crystal & space group & case & theory & spectral weight on magnetic ions normalised to the total at the poorer edge of the DMFT energy gap, assigned 0 if there is no gap or a broad band sets it [%] \\
\hline
Co$_4$Rh$_4$IrBe$_3$ & P4/mmm & double counting: fixed, bands: r2scan, kelvin: 600 & r2SCAN+DMFT at 600 K with a fixed double counting & 0.00 \\